First-principles data

Within DFT (r2SCAN), Sr₂Zn₃Si (space group Imm2, No. 44) is found to have a rigidity modulus of 24 GPa and an E of 61 GPa.
Within DFT (r2SCAN), TiCrC₂ (space group P6₃/mmc, No. 194) is found to have a rigidity modulus of 191 GPa and an E of 459 GPa.
In2Ir2O7 (space group Fd-3m) was studied in DFT (r2SCAN), where its rigidity modulus equals 89 GPa and its E equals 235 GPa.
Within DFT (r2SCAN), Ca₂AlVO₅ (space group Ima2, No. 46) is found to have a rigidity modulus of 76 GPa and an E of 195 GPa.